With ωB97M-V/SMD//B3LYP-D4 with no outer waters, we obtain for the complex formation equilibrium [Mn(H$_{2}$O)$_{6}$]³⁺ + C$_{2}$O$_{4}$²⁻ ⇄ [Mn(C$_{2}$O$_{4}$)(H$_{2}$O)$_{4}$]⁺ + 2 H$_{2}$O in aqueous medium (ligand, in any protonation state: oxalate) (remark: this method missed its lab check; the method's mean absolute error on like measurements is 9.3 log units) a log10 of the stability constant at 25 °C of 32.6 and a standard Gibbs free energy of reaction at 25 °C of -185.9 kJ/mol.
Calculations on Re diffusion by exchange with a vacancy in NTi$_{2}$ (P4$_{2}$/mnm, no. 136) (on the Ti sublattice, in a pair with one Ti vacancy) with r2SCAN yield a Re magnetic moment at the saddle point of 0.69 μB, a transition-state relaxation volume of -1.8 Å³, a nearest rhenium-nitrogen distance at the transition state of 2.02 Å and a nearest rhenium-titanium distance at the transition state of 2.57 Å.
With PBEsol ΔSCF on r²SCAN+rVV10 geometries, we obtain for a Hf atom (in Cl2Hf; bonded to 2 Cl, and to 4 O of the surface) of the adsorbed product of the step O-H* + O-HfCl3* → (O)2HfCl2* + HCl (earlier: HfCl4 binds at O-H and loses Cl as HCl) on amorphous HfO$_{2}$ with 6.7 OH groups/nm² (adsorption density 0.84 nm⁻²) (remark: its lab check passed, but had no case like this; one small patch, and a learned potential made the glass; the product may have lower forms; less sure for a transition metal in a compound) a Hf 4f7/2 CLS relative to the substrate component of 0.45 eV.
Calculations on Be on Ga's site next to S on As's site in zinc-blende GaAs (F-43m) (charge 0, atom: Be with 1 S at 2.29 Å and 3 As at 2.30 Å, part of the defect) with r²SCAN ΔSCF (remark: such values missed their lab check, which had only other elements; one k-point can split like atoms by about 0.3 eV) yield a Be 1s core-level binding energy shift relative to substitutional Be on the Ga site in charge state -1 of 0.84 eV.
Calculations on an interstitial F atom ($\mathrm{F_{i}}$) in GaInO$_{4}$Zn (R3m, no. 160) (ordered model, q = -1, n$_{def}$ = 1×10²⁰ cm⁻³, without phonon-carrier scattering) with HSE06 (partly with r²SCAN force constants) + T-matrix and Boltzmann transport (remark: the same calculation in r2SCAN missed its lab check on dopants that give free carriers; the defect's scattering is probably a little low; the real, disordered material conducts heat much less well) yield a lattice thermal conductivity along the c axis at room temperature of 15.8 W/mK.
Calculations on a regular As-As bond with added Cl near the interface of Al2O3 on As-terminated In0.5Ga0.5As(001) (1.2 Å into the In0.5Ga0.5As from interface 1, the upper As-terminated (001) face of In0.5Ga0.5As against Al2O3) with HISS (remark: one site in one model; one charge is only metastable; the passivant doesn't stay bonded at the defect; includes a wider rearrangement of the stack; the same calculation in HSE06 missed its lab check) yield a trap energy E$_{T}$ − E$_{V}$ for the +2/0 transition, with respect to the In$_{0.5}$Ga$_{0.5}$As valence band of -0.33 eV and a trap energy E$_{T}$ − E$_{V}$ for the +1/0 transition, with respect to the In$_{0.5}$Ga$_{0.5}$As valence band of -0.56 eV.
Calculations on the cleavage of the Si–H bond in Si(SiH$_{3}$)$_{2}$(OH)-H (Si cluster model) by aqueous OH⁻ (microsolvated by 3 extra waters, 1 mol/L etchant, associative route) with r²SCAN-D4/SMD//B3LYP-D4 (remark: this method missed its lab check; the change with temperature is unreliable; rough, as its top isn't a saddle) yield a lg(k/s⁻¹) per bond from Eyring theory at 80 °C and c(etchant) = 1 mol/L of 5.1.
Calculations on a free-standing 1.08 nm diameter [2-1-10] nanowire of Ta2N (P-3m1) (21 atoms per repeat, as Ta14N7) with RPBE on rescaled r²SCAN geometries yield a N(E$_{F}$) of 0.493 states/(eV atom).
Calculations on Sn6/MoS$_{2}$ monolayer, freestanding, with 1 in 16 top S atoms vacant (lowest-energy structure found, unreacted with the surface) with rev-vdW-DF2 (remark: the same calculation in r2SCAN+rVV10 missed its lab check; each separated part has a vacancy of its own) yield an island binding energy per atom with respect to well-separated adatoms (> 0 if bound) of -0.36 eV, a detachment energy of one atom to an isolated adatom of -0.68 eV, a fragmentation energy into adsorbed clusters of 4 and 2 atoms of 0.07 eV and a fragmentation energy into adsorbed clusters of 3 and 3 atoms of 0.50 eV.
Calculations on the cleavage of the Si–H bond in Si(SiH$_{3}$)$_{2}$F-H (Si cluster model) by aqueous NH$_{2}$O⁻ (microsolvated by 3 extra waters, 1 mol/L etchant, associative route) with ωB97M-V/SMD//B3LYP-D4 (remark: this method missed its lab check) yield a relative Gibbs energy of the pre-reactive complex (25 °C, separated reactants as zero) of 21.5 kJ/mol, a ΔG of the first intermediate (adduct) vs. separated reactants at 25 °C of -29.8 kJ/mol, a Gibbs energy of the Si–O bond-forming transition state (TS2) at 25 °C measured from the reactants at infinite separation of 12.9 kJ/mol, a Gibbs free energy change from the separated reactants to the second intermediate, an adduct, at 25 °C of -6.5 kJ/mol, a free energy of the third TS referenced to infinitely separated reactants (Si–H breaks and H transfer) at 25 °C of 31.0 kJ/mol and a G$_{rel}$ of the product complex (25 °C, reference: infinitely separated reactants) of -116.4 kJ/mol.
Calculations on an O atom (neighbours Ga at 1.81 Å (which has 4 O), In at 2.15 Å (6 O), In at 2.17 Å (4 O); 2.85 Å from the defect) at an O vacancy holding one H (charge -1; as H on metal; the missing O was bonded to 2 In, 1 Ga and 1 Zn; nearest metals Ga at 2.1 Å, In at 2.1 Å, Zn at 2.5 Å, In at 2.5 Å and In at 3.6 Å) in amorphous InGaZnO_x (In/Ga/Zn molar ratio 3/2/1) with r2SCAN (remark: not checked against measurements; a learned potential made the glass; metals trap two of the electrons, and in HSE06 such forms are almost never as stable as charge +1; includes a lasting rearrangement of the glass; without the cell's charged background, about 0.2 eV higher per unit of positive charge; with the core hole its sign may differ) yield an initial-state ΔBE(O 1s) vs. the O mean in the defect-free film of -0.61 eV and an O 1s binding energy shift without final-state effects, relative to the same atom in the absence of the defect of -0.75 eV.
With r²SCAN+rVV10, we obtain for anatase TiO$_{2}$ co-doped with 3 P and 1 Li on Ti sites per 16 formula units (lowest-energy configuration found, zero stress, space group P1) (remark: not checked against measurements) a mean bond distance around Ti of 1.917 Å, a Ti effective coordination number of 5.2, a mean bond distance around P of 1.534 Å, a P effective coordination number of 4, a mean bond distance around Li of 2.054 Å and a Li effective coordination number of 4.5.
With r²SCAN-D4//ωB97X-D3(BJ), we obtain for the gas-phase oxidative addition of Si$_{2}$H$_{6}$ to Pt(CH$_{3}$)$_{2}$(CO)$_{2}$ to form Pt(SiH$_{3}$)$_{2}$(CH$_{3}$)$_{2}$(CO)$_{2}$ (remark: the same calculation in ωB97M-V missed its lab check on activation energies) an enthalpic barrier at 298 K from infinitely separated reactants along the singlet reaction path of 82.6 kJ/mol.
Calculations on the reaction SiH3* + H* → SiH4(g) (recombinative desorption) at an adatom and the nearest rest atom (N-SiH3 and Al-H) on otherwise H-covered AlN(0001)-2×2 with N adatoms (1.00 nm² cell) with transition-state theory on ωB97M-V//r²SCAN+rVV10 (remark: r2SCAN+rVV10 missed its lab check on barriers; the products lie above the transition state) yield a log10 of the rate constant in s⁻¹ at 1100 °C of 1.5, a log10 of the rate constant in s⁻¹ at 1350 °C of 3.2 and a log10 of the rate constant in s⁻¹ at 1600 °C of 4.5.
Calculations on the O$_{2}$ adsorbate on Ru(10-15) precovered with ethylcyclopentadienyl at an areal density of 1.8 nm⁻² (surface cell area 1.69 nm²) with optB88-vdW//rev-vdW-DF2 (remark: the same calculation in rev-vdW-DF2 missed its lab check on clean surfaces; an adsorbed state may be short-lived; it may split as it lands; the clean surface's cell may differ in width) yield an E$_{ads}$ − E$_{ads}$(clean surface), positive if weaker of 0.56 eV.
Calculations on a V_O–Cl pair near the orthorhombic HfO$_{2}$(100)/amorphous SiO$_{2}$ heterointerface (depth into orthorhombic HfO$_{2}$ from interface 1: 0.3 Å) with HSE06 (remark: one site in one model; a metastable level; the passivant doesn't stay bonded at the defect; includes a wider rearrangement of the stack; its depth differs with its charge; this method missed its lab check) yield an ε(+3/+2) − E$_{VBM}$ (orthorhombic HfO$_{2}$) of 2.37 eV.
With PBEsol on r²SCAN geometries, we obtain for Hf migration by the vacancy mechanism in IrSi (Pnma) (on Ir's site, paired with a vacancy of Ir, axes b < a < c) (remark: the same calculation in r2SCAN missed its lab check) a Q at fixed vacancy concentration of 2.67 eV.
With PBEsol at r²SCAN's lattice, we obtain for the H-vacancy pair ($\mathrm{H_{i}}$–$\mathrm{V_{Al}}$) in rhombohedral AlLaO$_{3}$ (q = -2, point group C1) (remark: the structure changed as it relaxed) a bond length r(H–O) in the defect centre of 0.997 Å and a H···O distance from the defect H atom to the nearest acceptor it points toward of 2.078 Å.
With r2SCAN, we obtain for an In atom (with a share of the trapped electrons; neighbours O at 2.19, 2.25, 2.25, 2.31 and 2.32 Å; nearest metal In at 2.85 Å; 3.73 Å from the defect) at an O vacancy holding one H (charge -1; as H on metal; the missing O was bonded to 1 In and 2 Ga; nearest metals Ga at 1.9 Å, Ga at 2.0 Å, In at 2.3 Å, In at 3.0 Å and Zn at 3.5 Å) in amorphous InGaZnO_x (In/Ga/Zn molar ratio 2/1/1) (remark: not checked against measurements; a learned potential made the glass; it may ionize in a larger cell; metals trap two of the electrons, and in HSE06 such forms are almost never as stable as charge +1; without the cell's charged background, about 0.2 eV higher per unit of positive charge; with the core hole its sign may differ) an initial-state ΔBE(In 1s) vs. the In mean in the defect-free film of 0.12 eV and an In 1s binding energy shift without final-state effects, relative to the same atom in the absence of the defect of -0.31 eV.
With TASK, we obtain for substitutional Ti on the Si site with added H near the Si$_{4}$O$_{5}$N$_{2}$/Si(001) interface (z = 3.1 Å into Si, with z = 0 at interface 1) (remark: one site in one model; shallow levels aren't counted) a thermodynamically stable charge state with the Fermi level at the Si valence band maximum of 0.00 e and a most stable charge state for a Fermi level at the Si conduction-band edge of -1 e.
With PBEsol, we obtain for diffusion of the interstitial C along the coincidence interface of C54 TiSi2(001) with Ti-terminated TiN(111) (matched at 7:19 surface cells, rotated by 4.2°, TiN strained by -3.1% and -3.6%, with a the shortest axis and c the longest) (remark: the same calculation in r2SCAN missed its lab check; an idealized interface; not relaxed in its magnetic state; the interface was relaxed in a higher electronic state) a diffusion barrier along [110] of 1.74 eV, a migration activation energy in-plane, at right angles to [110] of 1.74 eV, a migration barrier along the easiest direction, referenced to bulk of 0.80 eV and a migration barrier in the easiest direction minus the bulk's, plus the segregation energy of -1.62 eV.
With r²SCAN ΔSCF on HSE06 geometries, we obtain for a Ga atom (bonded to 5 O at 1.86 to 2.00 Å; 2.7 Å from the defect's centre; 0.8 Å into the amorphous InGaZnO4 from the interface) at an O vacancy with added S (charge +6; 2.3 Å into the amorphous InGaZnO4 from the interface) in a stack of amorphous Al2O3 on amorphous InGaZnO4 (remark: atoms' shifts narrowly missed their lab check; one small model of the interface; includes a wider rearrangement of the stack; an unsure alignment; atoms move off their sites; the passivant doesn't stay bonded at the defect) a change in the same atom's Ga 2p binding energy on introducing the defect of 1.28 eV.
With HSE06 ΔSCF on r²SCAN geometries, we obtain for a Zn atom (neighbours O at 1.92, 1.94, 2.01 and 2.11 Å; nearest metal Zn at 2.67 Å; 2.46 Å from the defect) at an O vacancy (charge +2; the missing O was bonded to 5 Zn; nearest metals Zn at 2.0 Å, Zn at 2.1 Å, Zn at 2.1 Å, Zn at 2.5 Å and Zn at 2.5 Å) in amorphous In-Zn oxide (In:Zn = 1:2) (remark: not checked against measurements; a learned potential made the glass; includes a lasting rearrangement of the glass; without the cell's charged background, about 0.2 eV higher per unit of positive charge) a core-electron binding energy shift ΔCEBE of Zn 2p from the Zn mean in the defect-free film of -0.20 eV.
With r²SCAN with HSE06 band edges, we obtain for O on As's site in InAl3As4 (P-43m) (an ordered alloy, with the pure elements as reservoirs) (remark: not checked against measurements) an energy of defect formation with the Fermi level at the gap centre of -1.35 eV and a ground-state defect charge for E$_{F}$ − E$_{V}$ = E$_{g}$/2 of -1 e.